First-principles data

amorphous Ga-Zn oxide (Ga:Zn = 1:5), O atom (neighbours Zn at 1.79 Å (which has 3 O), Zn at 1.91 Å (4 O), Zn at 1.91 Å (4 O); 3.02 Å from the defect) at an O vacancy (charge 0; the missing O was bonded to 1 Ga and 2 Zn; nearest metals Ga at 1.5 Å, Zn at 1.5 Å, Zn at 2.2 Å, Zn at 3.2 Å and Zn at 3.6 Å), 1 eV broadening, energy scale calibrated to ZnO's measured peak / r2SCAN with half a core hole (remark: such values missed their lab check; a learned potential made the glass) / rising-edge energy at 0.25 Mb in the O K-edge absorption spectrum: 531.29 eV / center of gravity of the O K-edge absorption from 528 to 548 eV: 539.02 eV / O K-edge XANES peak energy (peak 1 of 4): 535.2 eV / O K-edge absorption peak energy (2nd of 4 peaks): 536.7 eV / oxygen K-edge NEXAFS peak position (3rd peak out of 4): 544.5 eV / energy of the 4th of 4 peaks in the oxygen K-edge X-ray absorption spectrum: 546.6 eV
amorphous In-Zn oxide (In:Zn = 2:1), O atom (neighbours Zn at 2.10 Å (which has 4 O), In at 2.13 Å (5 O), In at 2.15 Å (6 O), In at 2.21 Å (6 O)), defect-free, quenched sample 2, 1 eV broadening, energy scale calibrated to ZnO's measured peak / r2SCAN with a full core hole (remark: such values missed their lab check; a learned potential made the glass) / rising-edge energy at 0.25 Mb in the O K-edge absorption spectrum: 531.52 eV / center of gravity of the O K-edge absorption from 528 to 548 eV: 538.31 eV / O K-edge XANES peak energy (peak 1 of 3): 533.4 eV / O K-edge absorption peak energy (2nd of 3 peaks): 538.1 eV / oxygen K-edge NEXAFS peak position (3rd peak out of 3): 540.5 eV
amorphous In-Ga-Zn oxide (In:Ga:Zn = 2:1:3), O atom (neighbours Ga at 1.85 Å (which has 4 O), Zn at 1.87 Å (4 O), In at 2.21 Å (5 O)), defect-free, quenched sample 1, 1 eV broadening, energy scale calibrated to ZnO's measured peak / r2SCAN with half a core hole (remark: such values missed their lab check; a learned potential made the glass) / rising-edge energy at 0.25 Mb in the O K-edge absorption spectrum: 531.60 eV / center of gravity of the O K-edge absorption from 528 to 548 eV: 538.91 eV / O K-edge XANES peak energy (peak 1 of 3): 533.1 eV / O K-edge absorption peak energy (2nd of 3 peaks): 537.2 eV / oxygen K-edge NEXAFS peak position (3rd peak out of 3): 539.2 eV
amorphous In-Ga-Zn-O (In:Ga:Zn = 3:2:1), O atom (neighbours Ga at 1.88 Å (which has 6 O), In at 2.19 Å (6 O), In at 2.20 Å (6 O)), melt-quench model no. 5, without defects, 1 eV smearing, energy calibration from the experimental ZnO peak position / LAK with a full core hole on r2SCAN geometries (remark: such values missed their lab check; a learned potential made the glass) / rising-edge energy at 0.25 Mb in the O K-edge absorption spectrum: 531.69 eV / center of gravity of the O K-edge absorption from 528 to 548 eV: 538.35 eV / O K-edge XANES peak energy (peak 1 of 2): 533.7 eV / O K-edge absorption peak energy (2nd of 2 peaks): 536.5 eV
low-density a-InGaZnO4 model with ρ = 5.53 g·cm⁻³, O atom (neighbours Ga at 1.84 Å (which has 4 O), In at 2.10 Å (4 O), In at 2.14 Å (4 O); 3.48 Å from the defect) at an O vacancy (charge 0; the missing O was bonded to 3 In and 1 Zn; nearest metals In at 1.7 Å, Zn at 2.0 Å, In at 2.5 Å, In at 2.9 Å and In at 2.9 Å), smeared by 1 eV, energy axis anchored to the peak position measured for ZnO / r2SCAN with a full core hole (remark: such values missed their lab check; a learned potential made the glass) / rising-edge energy at 0.25 Mb in the O K-edge absorption spectrum: 531.69 eV / center of gravity of the O K-edge absorption from 528 to 548 eV: 538.34 eV / O K-edge XANES peak energy (peak 1 of 3): 533.0 eV / O K-edge absorption peak energy (2nd of 3 peaks): 534.7 eV / oxygen K-edge NEXAFS peak position (3rd peak out of 3): 538.7 eV
a-InGaO (In:Ga = 2:1), O atom (of a hydroxyl; neighbours In at 2.12 Å (which has 6 O), In at 2.17 Å (6 O), In at 2.34 Å (6 O); H at 0.998 Å; 1.0 Å from the defect) at interstitial H (charge +1; as a hydroxyl; nearest metals In at 2.4 Å, In at 2.4 Å, In at 2.7 Å, Ga at 2.7 Å and Ga at 2.9 Å), smeared by 1 eV, energy axis anchored to the peak position measured for ZnO / r2SCAN with half a core hole (remark: such values missed their lab check; a learned potential made the glass) / rising-edge energy at 0.25 Mb in the O K-edge absorption spectrum: 533.19 eV / center of gravity of the O K-edge absorption from 528 to 548 eV: 540.07 eV / O K-edge XANES peak energy (peak 1 of 3): 534.8 eV / O K-edge absorption peak energy (2nd of 3 peaks): 539.9 eV / oxygen K-edge NEXAFS peak position (3rd peak out of 3): 546.9 eV
amorphous In-Ga oxide (In:Ga = 1:5), O atom (neighbours Ga at 1.84 Å (which has 4 O), Ga at 1.84 Å (4 O), Ga at 2.08 Å (5 O)), defect-free, quenched sample 8, 1 eV broadening, energy scale calibrated to ZnO's measured peak / LAK with a full core hole on r2SCAN geometries (remark: such values missed their lab check; a learned potential made the glass) / rising-edge energy at 0.25 Mb in the O K-edge absorption spectrum: 532.69 eV / center of gravity of the O K-edge absorption from 528 to 548 eV: 538.70 eV / O K-edge XANES peak energy (peak 1 of 3): 534.6 eV / O K-edge absorption peak energy (2nd of 3 peaks): 538.0 eV / oxygen K-edge NEXAFS peak position (3rd peak out of 3): 545.2 eV
amorphous In-Ga-Zn-O (In:Ga:Zn = 2:3:1), O atom (neighbours Zn at 2.03 Å (which has 5 O), In at 2.11 Å (6 O), In at 2.12 Å (5 O), In at 2.34 Å (6 O)), melt-quench model no. 7, without defects, 1 eV smearing, energy calibration from the experimental ZnO peak position / r2SCAN with a full core hole (remark: such values missed their lab check; a learned potential made the glass) / rising-edge energy at 0.25 Mb in the O K-edge absorption spectrum: 531.61 eV / center of gravity of the O K-edge absorption from 528 to 548 eV: 538.25 eV / O K-edge XANES peak energy (peak 1 of 3): 533.2 eV / O K-edge absorption peak energy (2nd of 3 peaks): 538.3 eV / oxygen K-edge NEXAFS peak position (3rd peak out of 3): 545.1 eV
a-GaZnO (Ga:Zn = 1:1), O atom (neighbours Ga at 1.84 Å (which has 4 O), Ga at 1.86 Å (4 O), Zn at 2.02 Å (4 O)), melt-quench model no. 2, without defects, 1 eV smearing, energy calibration from the experimental ZnO peak position / r2SCAN with half a core hole (remark: such values missed their lab check; a learned potential made the glass) / rising-edge energy at 0.25 Mb in the O K-edge absorption spectrum: 532.74 eV / center of gravity of the O K-edge absorption from 528 to 548 eV: 538.95 eV / O K-edge XANES peak energy (peak 1 of 3): 536.6 eV / O K-edge absorption peak energy (2nd of 3 peaks): 538.6 eV / oxygen K-edge NEXAFS peak position (3rd peak out of 3): 545.6 eV
amorphous In-Zn oxide (In:Zn = 1:2), O atom (neighbours Zn at 2.00 Å (which has 4 O), Zn at 2.07 Å (5 O), In at 2.11 Å (5 O), In at 2.17 Å (6 O)), defect-free, quenched sample 4, 1 eV broadening, energy scale calibrated to ZnO's measured peak / LAK with a full core hole on r2SCAN geometries (remark: such values missed their lab check; a learned potential made the glass) / rising-edge energy at 0.25 Mb in the O K-edge absorption spectrum: 531.57 eV / center of gravity of the O K-edge absorption from 528 to 548 eV: 538.40 eV / O K-edge XANES peak energy (peak 1 of 3): 533.8 eV / O K-edge absorption peak energy (2nd of 3 peaks): 535.7 eV / oxygen K-edge NEXAFS peak position (3rd peak out of 3): 537.5 eV
amorphous In-Ga-Zn-O (In:Ga:Zn = 2:1:2), O atom (neighbours Zn at 1.97 Å (which has 4 O), In at 2.05 Å (4 O), In at 2.17 Å (6 O), Zn at 2.44 Å (5 O); 2.22 Å from the defect) at an O vacancy (charge +2; the missing O was bonded to 2 In, 1 Ga and 1 Zn; nearest metals Zn at 2.0 Å, Ga at 2.5 Å, In at 2.6 Å, In at 2.7 Å and Ga at 2.8 Å), smeared by 1 eV, energy axis anchored to the peak position measured for ZnO / LAK with a full core hole on r2SCAN geometries (remark: such values missed their lab check; a learned potential made the glass) / rising-edge energy at 0.25 Mb in the O K-edge absorption spectrum: 531.02 eV / center of gravity of the O K-edge absorption from 528 to 548 eV: 537.99 eV / O K-edge XANES peak energy (peak 1 of 3): 533.3 eV / O K-edge absorption peak energy (2nd of 3 peaks): 535.2 eV / oxygen K-edge NEXAFS peak position (3rd peak out of 3): 541.4 eV